Simulation summary

Ag1 Br2 Cs1 (Cmcm, No. 63) / HSE06 hybrid DFT / calculated band gap 3.30 eV
Cd1 Ho1 Mn1 O6 Sc1 (Pc, No. 7) / r2SCAN+U (remark: 4f moments left out) / total magnetic moment per atom 0.00 μB per atom
B2 O6 Sr1 Zr1 (P6$_{3}$/m, No. 176) / DD-r2SCANH with spin-orbit coupling / bandgap difference (lowest direct − fundamental, DD-r2SCANH) 0.00 eV
Cr2 S1 Se2 (C2/c, No. 15) / r2SCAN+rVV10 / calculated band gap 0.34 eV
Al3 Cu1 O6 (Pc, No. 7) / r2SCAN meta-GGA / formation enthalpy -2.55 eV atom⁻¹
Al3 Ge1 Mg1 N5 (Pmn2$_{1}$, No. 31), spin-restricted / r2SCAN meta-GGA / calculated E$_{g}$ (direct) 1.21 eV
Au2 Ir1 O5 Pt2 (P4/mbm, No. 127) / r2SCAN meta-GGA / calculated band gap 0.00 eV
Fe6 O13 Sr1 W1 (Fm-3, No. 202) / r2SCAN+U / ρ 5.20 g/cc
Al3 Sb1 Tb6 (Pmc2$_{1}$, No. 26) / r2SCAN meta-GGA / formation enthalpy -0.56 eV atom⁻¹
C4 Re2 Sc1 W2 (P-3m1, No. 164), (01-14) surface plane / r2SCAN meta-GGA / E$_{surf}$ 2.77 J/m²
La3MoAs5 (Pnma) / r2SCAN+rVV10 / formation enthalpy -1.14 eV atom⁻¹
Ba1 Ge1 Sr1 (Pnma, No. 62) / r2SCAN meta-GGA / average volume per atom 36.5 Å³/atom
Zn2Ti2O5 (P-3m1) / r2SCAN+U / average volume per atom 13.7 Å³/atom
N1 O7 Ti1 V1 (P2$_{1}$/m, No. 11) / r2SCAN+rVV10 / calculated E$_{g}$ (direct) 2.21 eV
Ir1 O12 W3 Y1 (R-3, No. 148), start: HSE06 / GW (G0W0@HSE06) / calculated band gap 4.79 eV
CsRb5Te3 (Pnma) / DFT (PBEsol) / ρ 3.72 g/cc
Cr1 Ge2 (P4/mmm, No. 123) / r2SCAN meta-GGA / modulus of rigidity 68 GPa / Young's modulus of elasticity 169 GPa
Co2 Ga2 Ge2 Mn2 Y1 (I4mm, No. 107) / r2SCAN meta-GGA / E(lowest non-altermagnetic order) − E(lowest altermagnetic order) -38.6 meV per magnetic atom
Ga1 Si2 V1 (C2, No. 5) / r2SCAN meta-GGA / ρ 5.15 g/cc / formation energy with respect to competing phases 46 meV/atom / energy of cohesion 4.51 eV atom⁻¹ / electronic density of states at the Fermi level N(E$_{F}$) 0.43 per eV per atom
Bi2 Se3 Sn3 (Pm-3m, No. 221) / r2SCAN+rVV10 / ρ 7.43 g/cc / formation energy with respect to competing phases 147 meV/atom / energy of cohesion 3.16 eV atom⁻¹ / electronic density of states at the Fermi level N(E$_{F}$) 0.20 per eV per atom
Bi1 Mn2 O10 Si2 Sm1 (C2, No. 5) / HSE06 hybrid DFT (remark: 4f levels left out) / calculated band gap 3.67 eV
Ir2 O6 Ru1 (P4$_{2}$/mnm, No. 136) / r2SCAN meta-GGA / average volume per atom 10.6 Å³/atom
B1 C1 N1 (Imm2, No. 44) / r2SCAN meta-GGA / average volume per atom 5.8 Å³/atom
Ga1 O6 Ti3 (Pm, No. 6) / r2SCAN+U / total magnetic moment per atom 0.00 μB per atom
Be4 Ni1 O5 (Pmn2$_{1}$, No. 31) / r2SCAN meta-GGA / compression modulus 212 GPa
Mn4 Nb1 V1 (F-43m, No. 216), spin-restricted / r2SCAN meta-GGA / ρ 8.22 g/cc / energy of cohesion 3.82 eV atom⁻¹ / electronic density of states at the Fermi level N(E$_{F}$) 1.462 per eV per atom
Bi1 Hf1 In1 Se1 (Cm, No. 8) / r2SCAN+rVV10 / ρ 9.68 g/cc / formation energy with respect to competing phases 62 meV/atom / energy of cohesion 4.29 eV atom⁻¹ / electronic density of states at the Fermi level N(E$_{F}$) 0.28 per eV per atom
As1 Ca1 K8 O24 Re1 Sr1 W4 (P1, No. 1) / G0W0@r2SCAN / smallest direct quasiparticle gap from G0W0 on top of r2SCAN 6.11 eV / ΔE$_{g}$ (direct minus fundamental, G0W0 from r²SCAN) 0.04 eV
In3O5 (P3) / r2SCAN meta-GGA / formation enthalpy -1.63 eV atom⁻¹
Ba2MgIrO6 (R-3m) / HSE06 hybrid DFT / largest local moment 1.23 μB / saturation magnetization 0.00 T / ferromagnetic stabilization energy relative to the lowest competing magnetic order -21 meV per magnetic atom
Bi1 Ir2 O7 (Imma, No. 74) / r2SCAN+rVV10 / ρ 9.48 g/cc / formation energy with respect to competing phases 68 meV/atom / energy of cohesion 4.66 eV atom⁻¹ / electronic density of states at the Fermi level N(E$_{F}$) 0.36 per eV per atom
ZnAlN (P3) / r2SCAN meta-GGA / average volume per atom 12.1 Å³/atom